Simulation summary

* CaF2-type cobalt disilicide, As$_{Co}$ defect, 1 of 8 replaced: r²SCAN+rVV10 energy of substitution 2.68 eV
* orthorhombic Ba$_{2}$HgSbBi [#36], Se$_{Sb}$ defect, 1 of 6 replaced: PBEsol+D3 (remark: doubtful: it includes the strain energy of another functional's geometry) energy of substitution -1.40 eV
* trigonal Ti$_{2}$Ru$_{3}$Ga [#164], Ge$_{Ga}$ defect, 1 of 6 replaced: r²SCAN+SOC energy of substitution -0.25 eV
* orthorhombic La$_{3}$AlO$_{6}$ [#36], Se$_{O}$ defect (site 3 of 4), 1 of 24 replaced: r²SCAN+rVV10 energy of substitution 3.96 eV
* tetragonal ZrTa$_{2}$NbN$_{4}$ [#99], Sn$_{Zr}$ defect, 1 of 4 replaced: MACE-MPA-0 (machine-learned potential) energy of substitution 5.83 eV
* Fe2PtNiN [P4/mmm], Ru substituting for Fe, 1 in 12: r²SCAN+rVV10 (remark: doubtful: it includes the strain energy of another functional's geometry) energy of substitution 1.25 eV
* CdHgSTe [I212121], Ga substituting for Hg, 1 in 8: PET-OMat-S (machine-learned potential) energy of substitution -0.54 eV
* monoclinic Mg$_{2}$ZrIr$_{3}$ [#10], Ti$_{Zr}$ defect, 1 of 8 replaced: r²SCAN+SOC (remark: doubtful: it includes the strain energy of another functional's geometry) energy of substitution 0.01 eV
* triclinic RbGaBr$_{6}$ [#1], Te$_{Br}$ defect (site 3 of 6), 1 of 18 replaced: PBEsol energy of substitution 2.51 eV
* fluorite-type platinum dialuminide, Sn$_{Pt}$ defect, 1 of 16 replaced: GAM (remark: doubtful) energy of substitution 2.45 eV
* rhombohedral ordered W$_{0.8}$Mo$_{0.2}$S$_{2}$ [#160], As$_{S}$ defect (site 5 of 10), 1 of 30 replaced: r²SCAN+D3(BJ)-ATM energy of substitution 2.08 eV
* alpha-molybdenum diboride, K$_{Mo}$ defect, 1 of 8 replaced: MACE-MPA-0 (machine-learned potential) energy of substitution 4.49 eV
* YPdZn4 [F-43m], Zr substituting for Y, 1 in 4: r²SCAN+SOC energy of substitution 0.70 eV
* Ta2Mn3Ge [R-3m], Mo substituting for Ta, 1 in 8: PBEsol energy of substitution 0.61 eV
* monoclinic ordered AgGaS$_{0.5}$Se$_{1.5}$ [#5], In$_{Ga}$ defect, 1 of 8 replaced: optB88-vdW (remark: doubtful: it includes the strain energy of another functional's geometry) energy of substitution 0.25 eV
* tetragonal V$_{4}$MnAl [#123], Zr$_{V}$ defect (next to 4 Al, 1 Mn and 9 V), 1 of 16 replaced: r²SCAN+SOC energy of substitution 0.55 eV
* chalcostibite copper antimony disulphide, Ga$_{Sb}$ defect, 1 of 8 replaced: r2SCAN energy of substitution -0.63 eV
* Ba2MgZn3Si4 [P-4m2], Ga substituting for Zn (4-fold site), 1 in 12: SG4 (remark: doubtful: it includes the strain energy of another functional's geometry) energy of substitution -0.26 eV
* trigonal Ni$_{5}$Cu$_{3}$In$_{4}$ [#156], Pb$_{In}$ defect (next to 3 Cu, 3 In and 8 Ni), 1 of 12 replaced: BEEF-vdW (remark: doubtful: it includes the strain energy of another functional's geometry) energy of substitution 0.96 eV
* delta-Al$_{3}$Ni$_{2}$ [#164], Ga$_{Ni}$ defect, 1 of 12 replaced: PBEsol energy of substitution 1.46 eV
* rhombohedral Ba$_{2}$LaTaO$_{6}$ [#148], Sr$_{Ta}$ defect, 1 of 4 replaced: N12 (remark: doubtful: it includes the strain energy of another functional's geometry) energy of substitution 9.08 eV
* tetragonal Sc$_{2}$RuBi [#123], Hf$_{Sc}$ defect, 1 of 16 replaced: HSE06 (remark: doubtful: it includes the strain energy of another functional's geometry) energy of substitution 0.52 eV
* rock-salt NbC [Fm-3m], Mg substituting for Nb, 1 in 16: MACE-MPA-0 (machine-learned potential) energy of substitution 1.43 eV
* monoclinic ordered Zr$_{0.5}$Ti$_{0.5}$O$_{2}$ [#13], Hf$_{Zr}$ defect, 1 of 4 replaced: PET-OMat-S (machine-learned potential) energy of substitution -0.25 eV
* double perovskite Sr2AlTaO6 [Fm-3m], Cd substituting for Ta, 1 in 4: PBEsol (remark: doubtful) energy of substitution 12.65 eV
* Ba2Cu6P3 [P-62m], La substituting for Ba, 1 in 6: mBEEF (remark: doubtful: it includes the strain energy of another functional's geometry) energy of substitution 0.28 eV
* monoclinic Y$_{2}$ScIn$_{3}$Se$_{6}$ [#12], Cd$_{In}$ defect (site 2 of 2), 1 of 12 replaced: r²SCAN+rVV10 energy of substitution 0.73 eV
* orthorhombic In$_{7}$Sn$_{5}$ [#25], Cd$_{Sn}$ defect (next to 6 In and 6 Sn), 1 of 15 replaced: PET-OMat-S (machine-learned potential) energy of substitution 0.01 eV
* tellurobismuthite (bismuth(III) telluride), Na$_{Bi}$ defect, 1 of 14 replaced: PET-OMAD-S (machine-learned potential) (remark: doubtful: it includes the strain energy of another functional's geometry) energy of substitution -0.53 eV
* monoclinic TaSn$_{3}$S$_{4}$Se$_{4}$ [#6], Cl$_{Se}$ defect (site 1 of 3), 1 of 8 replaced: optB88-vdW (remark: doubtful: it includes the strain energy of another functional's geometry) energy of substitution -1.22 eV
* trigonal strontium zincate (SrZnO$_{2}$) [#152], N$_{O}$ defect, 1 of 18 replaced: vdW-DF2 (remark: doubtful: it includes the strain energy of another functional's geometry) energy of substitution 5.11 eV
* monoclinic titanium(IV) selenide (TiSe$_{2}$) [#12], Ta$_{Ti}$ defect, 1 of 12 replaced: rev-vdW-DF2 (remark: doubtful: it includes the strain energy of another functional's geometry) energy of substitution 0.90 eV